First-principles data

compound	space group	system	theory	remark	³³S Fermi contact hyperfine coupling [MHz]	uniaxial hyperfine constant (A∥ − a)/2 of sulfur-33 [MHz]
alpha-quartz SiO2	P3221	Ge on Si's site next to S on O's site, charge -1, spin 1/2, about C1 symmetry, nucleus: S with 1 Si at 2.03 Å and 1 Ge at 2.39 Å, part of the defect, 2.39 Å from the atom with the most spin	r2SCAN on HSE06 geometries	a lower, rearranged state exists; the isotropic part lacks core polarization	60.0	32.2